At the DFT-r2SCAN level, OsCaSrH6 in F-43m shows a cell parameter a of 7.435 Å.
At the DFT-PBE level, a Hf dopant on a Zr site in t-zirconia (1 in 8) shows a cell parameter a of 3.619 Å, a c lattice constant of 5.274 Å, a mean dopant–neighbour distance over the 4 closest atoms of 2.062 Å and a change in average atomic volume of -0.361 %.
According to DFT-PBEsol, a Zr dopant on a Lu site in In3Lu in Pm-3m (1 in 8) has a cell parameter a of 4.509 Å, a mean dopant–neighbour distance over the 12 closest atoms of 3.168 Å and a change in average atomic volume of -0.721 %.
At the rev-vdW-DF2 level, Nb substituting for W (next to 6 O) in WOSe in P-6m2 (12.5% Nb) shows a cell parameter a of 3.041 Å, a c lattice constant of 11.72 Å, a mean dopant–neighbour distance over the 6 closest atoms of 2.161 Å and a change in average atomic volume of -0.469 %.